Computed values

one He atom on free-standing monolayer 1H-MoS2 with one Mo vacancy, saddle-point configuration for penetration by r2SCAN+rVV10 => out-of-plane distance from the sheet's midplane 1.55 Å, lateral distance from the defect center 0.01 Å, Bader net charge Q_He -0.04 e, distance d(He–S) from the guest He to the sheet's closest S 2.24 Å, pore expansion (mean in-plane displacement of the nearest atoms away from the guest) 0.32 Å, largest atomic shift in the 2D host lattice 0.37 Å
pseudomorphic Si0.25Ge0.75(001)-2×1 on the Si lattice (−3.0% strain), with co-adsorbed H on sites surrounding the reaction site, reaction SiHCl3(g) → SiHCl2* + Cl* (dissociative adsorption) at the two atoms of one dimer (bare Si and bare Si), surface cell area 2.36 nm² by transition-state theory on rev-vdW-DF2//r2SCAN+rVV10 (remark: r2SCAN+rVV10 missed its lab check on barriers; a barrierless path may exist; one random arrangement of the alloy) => log10 of the reaction rate per free site in s⁻¹ from the gas at 1 Torr and 300 °C 1.5, log10 of the reaction rate per free site in s⁻¹ from the gas at 1 Torr and 400 °C 1.4, log10 of the reaction rate per free site in s⁻¹ from the gas at 1 Torr and 500 °C 1.4, log k (base 10, s⁻¹) referenced to the adsorbed state, T = 300 °C 9.5, log k (base 10, s⁻¹) referenced to the adsorbed state, T = 400 °C 9.9, log k (base 10, s⁻¹) referenced to the adsorbed state, T = 500 °C 10.1
low-density non-crystalline InGaZnO4 (mass density 5.24 g/cm³), O atom (neighbours Ga at 1.82 Å (which has 5 O), Ga at 1.92 Å (4 O), Zn at 1.97 Å (4 O); 2.48 Å from the defect) at interstitial H (charge -1; as H on metal; nearest metals Ga at 1.6 Å, In at 2.0 Å, Ga at 2.9 Å, Ga at 3.1 Å and Ga at 3.1 Å) by LAK ΔSCF on r2SCAN geometries (remark: not checked against measurements; a learned potential made the glass; usually not the lowest form at this charge; without the cell's charged background, about 0.2 eV higher per unit of positive charge) => O 1s binding energy relative to the average for oxygen in the defect-free film -0.12 eV
otherwise H-covered Si(001)-2×1, reaction B(CH3)3(g) → B(CH3)2* + CH3* (dissociative adsorption) at the two atoms of one dimer (bare Si and bare Si), 2.36 nm² cell by transition-state theory on rev-vdW-DF2//r2SCAN+rVV10 (remark: r2SCAN+rVV10 missed its lab check on barriers) => log10 of the reaction rate per free site (s⁻¹) from the gas phase at 1 Torr and 400 °C 2.1, log10 of the reaction rate per free site (s⁻¹) from the gas phase at 1 Torr and 600 °C 1.7, log10 of the reaction rate per free site (s⁻¹) from the gas phase at 1 Torr and 800 °C 1.4, log10 of the reaction rate per free site (s⁻¹) from the gas phase at 1 Torr and 1000 °C 1.3, decadic logarithm of the unimolecular rate constant (s⁻¹) for reaction of the adsorbed complex at 400 °C 11.1, decadic logarithm of the unimolecular rate constant (s⁻¹) for reaction of the adsorbed complex at 600 °C 11.2
Ru self-diffusion along the coincidence interface of Ru(0001) with N-terminated wurtzite AlN(000-1), 4:3 lattice match, 30° rotation, strains of 0.5% and 0.5% in AlN by RPBE (remark: the same calculation in r2SCAN missed its lab check; an idealized interface) => energy barrier for ruthenium-vacancy migration parallel to [2-1-10] 1.82 eV, energy barrier for ruthenium-vacancy migration parallel to [01-10] 1.82 eV, Ru self-interstitial Em ∥ [2-1-10] 0.54 eV, Ru self-interstitial Em ∥ [01-10] 0.54 eV
the gas-phase dissociative electron attachment e⁻ + HfCl3(dmp) → HfCl3⁻ + dmp, dmp: 3-dimethylaminopropyl by ωB97M-V//ωB97X-D3(BJ) (remark: not checked against measurements) => thermodynamic threshold energy at 0 K 2.88 eV
H loss from cyclo[C(CHCH2)CHCHCHCHCH]* to the surface, giving cyclo[C(CHCH)CHCHCHCHCH]* + H*, on Ru(10-15) by rev-vdW-DF2 (remark: this method missed its lab check) => reaction barrier measured from the adsorbed reactant 0.57 eV, apparent activation barrier, referenced to the gas-phase reactant -3.35 eV
wurtzite-type AlN with boron substituted on 16.7% of the cation sites, (0001) film, equibiaxial strain -2%, one SQS realization (Al40B8N48), lowest unconstrained path found for polarization switching in 48 f.u. by r2SCAN meta-GGA (remark: not checked against measurements) => ferroelectric switching energy barrier 82.7 meV per formula unit
amorphous indium gallium oxide (In:Ga = 1:5 in atomic ratio) with interstitial hydrogen, no. of sampled sites that can trap electrons: 32, Fermi level position: CBM by HSE06 hybrid DFT (remark: a learned potential made the glass) => fraction of sites where charge state +1 has the lowest formation energy 94 %, fraction of sites where charge state -1 has the lowest formation energy 6 %
OH- and NH-terminated β-Si3N4(0001) (6.0 OH/nm², 6.0 NH/nm²), reaction RuCpEt(CO)2 → Ru(C5H5)Et(CO)* + CO (RuCpEt(CO)2 = dicarbonyl(cyclopentadienyl)(ethyl)ruthenium), 1.50 nm² surface unit cell by r2SCAN+rVV10 (remark: not checked against measurements; the slab has a lower form) => ΔE_rxn (separated reactants → adsorbed products) 1.09 eV, reaction energy from the separated reactants to the separated products 1.18 eV, desorption energy of the gaseous by-product 0.09 eV
S-covered Cu(110) at a coverage of 8.4 S atoms/nm², starting from the clean surface, reaction S(g) → S(surface), surface unit cell of 0.72 nm² by rev-vdW-DF2//r2SCAN+rVV10 (remark: r2SCAN+rVV10 missed its lab check; a rebuilt layer, which a real surface needn't reach) => mean differential reaction energy over the range from zero to this coverage -4.50 eV
cleavage of chlorine from surface-bound SiHCl2, with SiHCl and Cl both staying adsorbed, on Mo5Si3(110) terminated by silicon by harmonic transition-state theory on r2SCAN+rVV10//rev-vdW-DF2 (remark: the same calculation in rev-vdW-DF2 missed its lab check on barriers) => log10(k1/s⁻¹), forward step, T = 200 °C 2.7, log10(k1/s⁻¹), forward step, T = 300 °C 4.5, log10(k1/s⁻¹), forward step, T = 400 °C 5.7, base-10 logarithm of the per-site reverse rate constant in s⁻¹ at 300 °C and unit coverages 2.6
amorphous indium gallium zinc oxide with an atomic ratio of In:Ga:Zn = 3:1:1, O atom (bonded to 1 In and 2 Ga at 1.85 to 2.12 Å), defect-free quenched configuration #3 by HSE06 on r2SCAN geometries (remark: such values missed their lab check; a learned potential made the glass) => electric quadrupole coupling constant C_Q of the O-17 nucleus 5.27 MHz
Co(0001) (clean surface), full inhibitor layer of acetylacetone (enol) (bound by Hacac → C5H7O2* + ½ H2), 2.7 molecules per nm² in a 1.47 nm² surface cell by optB88-vdW//r2SCAN+rVV10 (remark: r2SCAN+rVV10 missed its lab check on layers' densities and losses) => average reaction energy per molecule -1.05 eV, reaction energy of re-inserting the least stable molecule into the layer -0.79 eV
CH3CH(CH3)NCH2 on Al/Co-terminated CoAl(110) by rev-vdW-DF2 => zero-point energy change on adsorption (ΔZPE) -0.01 eV, net Bader charge of the adsorbate -0.93 e, work function shift on adsorption at 1 adsorbate per 0.91 nm² -0.93 eV, highest harmonic wavenumber of the adsorbate 3018 cm⁻¹
wurtzite-type GaN with scandium substituted on 8.33% of the cation sites, (0001) film, +3% biaxial strain, one Ga44Sc4N48 SQS by r2SCAN+rVV10 (remark: not checked against measurements) => open-circuit longitudinal sound velocity along the c axis 7.46 km/s
product complex of the gas-phase protolysis MoCp(CO)2(NO) + N2H4 → Mo(NH2NH)(CO)2(NO) + CpH, singlet spin state by ωB97M-V//ωB97X-D3(BJ) (remark: not checked against measurements) => enthalpy relative to the separated reactants at 298 K 88.6 kJ/mol
Mo(110) (clean surface), reaction Ru(tmm)(CO)3 → Ru(tmm)(CO)2* + CO* (Ru(tmm)(CO)3 = tricarbonyl(trimethylenemethane)ruthenium) at a full inhibitor layer of butylphosphonic acid (bound by BuPO3H2 → PC4H10O3* + ½ H2; 5.9 per nm²), 1.54 nm² surface unit cell by rev-vdW-DF2//r2SCAN+rVV10 (remark: not checked against measurements; a surface atom is drawn up, over an unknown barrier; from a constrained structure, not a true saddle; its electronic state is in doubt; the inhibitors move aside, over an unknown barrier) => TS energy relative to separated reactants 10.27 eV, activation energy from the adsorbed state 10.54 eV, shift of the transition-state energy by the inhibitor, inhibited less uninhibited surface, each at its best site 15.02 eV
Cl-covered monoclinic HfO2(-111), 9.2 Cl atoms/nm², reaction HfH3* + Cl* + H2(g) → HfH4* + HCl(g) at a top Hf atom (originally bonded to 4 O and 3 Cl), surface unit cell of 1.31 nm² by RPBE//r2SCAN+rVV10 (remark: not checked against measurements; includes the strain of a crowded layer; may include a rearrangement of the surface) => reaction energy of ligand uptake 1.30 eV
loss of one I atom from adsorbed SiClI to the surface, forming SiCl* and I*, on Si-terminated WSi2(112) in the tetragonal phase by RPBE//rev-vdW-DF2 (remark: not checked against measurements) => reaction energy for separately adsorbed reactants and products -0.40 eV
dissociation of SiI2N(C(CH3)(NCH3))(CH3)* into Me-amd* and SiI2* on the Si-terminated IrSi(011) surface (axes b < a < c), Me-amd: N,N'-dimethylacetamidinate by harmonic transition-state theory on r2SCAN+rVV10//rev-vdW-DF2 (remark: the same calculation in rev-vdW-DF2 missed its lab check on barriers) => log10(k1/s⁻¹), forward step, T = 200 °C 5.0, log10(k1/s⁻¹), forward step, T = 300 °C 6.2, log10(k1/s⁻¹), forward step, T = 400 °C 7.0, base-10 logarithm of the per-site reverse rate constant in s⁻¹ at 300 °C and unit coverages 2.2
clean InP(110), reaction H2S(g) → SH* + H* (dissociative adsorption; SH goes to the In atom and H to the P atom) at two bonded surface atoms (bare In and bare P), 1.47 nm² cell by HSE06-D3(BJ)//r2SCAN+rVV10 (remark: r2SCAN+rVV10 missed its lab check on barriers) => energy barrier relative to the adsorbed reactants 0.93 eV, ETS relative to the separated reactants -0.04 eV, Ea,rev 1.22 eV
gas-phase dissociative electron attachment e⁻ + InH2(tBu) → InH2 + tBu⁻ by r2SCAN-D4//ωB97X-D3(BJ) (remark: not checked against measurements) => thermodynamic threshold energy at 0 K 2.11 eV
gas-phase reaction TaHI4 → TaI3 + HI by PBE0-D3(BJ)//ωB97M-V (remark: not checked against measurements; the saddle lies below the separated products; the products need a change of spin) => single-step barrier height in enthalpy at 298 K 219.7 kJ/mol